First-principles data

Compound & Space group & Method & Result \\
\hline
hexagonal MnNd$_{4}$OSe$_{6}$ & P6$_{3}$mc, hexagonal & r2SCAN & mean atoms-in-molecules (AIM) charge on Nd 1.94 e; mean atoms-in-molecules (AIM) charge on Mn 1.12 e; mean atoms-in-molecules (AIM) charge on O -1.41 e; mean atoms-in-molecules (AIM) charge on Se -1.25 e \\
Ba2MgAu4Sn3 & P-4m2 & r2SCAN & EFG tensor eigenvalue V$_{zz}$ for Ba -2.18 ×10²¹ V/m²; Ba quadrupolar asymmetry parameter η$_{Q}$ 0.94; modulus of the barium nuclear quadrupole coupling e²Qq/h 12.5 MHz; highest pure quadrupole resonance frequency of barium 7.09 MHz; EFG tensor eigenvalue V$_{zz}$ for Mg 1.31 ×10²¹ V/m²; Mg quadrupolar asymmetry parameter η$_{Q}$ 0.00 \\
tetragonal GaRh$_{4}$Sr$_{2}$Sb$_{3}$ & P-4m2, tetragonal & r2SCAN & Im ε$_{inter}$ at ħω = 3 eV 6.4; Im ε$_{inter}$ at ħω = 5 eV 5.5 \\
tetragonal ZnPd$_{2}$Mg & P4/mmm, tetragonal & r2SCAN & volume per atom 14.7 Å³ per atom \\
monoclinic Hg$_{2}$ReO$_{6}$H & Cm, monoclinic & r²SCAN+rVV10 & energy above the ground-state hull 49 meV atom⁻¹; cohesive energy (E$_{coh}$) 3.99 eV per atom; ρ$_{calc}$ 7.39 g/cc; energy of formation including the spin-orbit interaction -1.088 eV per atom \\
Fe2P2O7 & P-1 & r²SCAN+U & electron band mass 22.00 m_e \\
orthorhombic Zn$_{5}$Pt$_{2}$Y & Immm, orthorhombic & r2SCAN & reflectivity for light of wavelength 450 nm 61 %; reflectivity for light of wavelength 550 nm 67 %; reflectivity for light of wavelength 633 nm 73 %; reflectivity for light of wavelength 650 nm 74 % \\
trigonal Ca$_{6}$N$_{3}$H$_{2}$I & P-3m1, trigonal & HSE06 & calculated E$_{g}$ (direct) 3.11 eV; calculated energy gap including spin-orbit interaction 2.45 eV; calculated smallest direct gap including spin–orbit coupling (SOC) 3.11 eV \\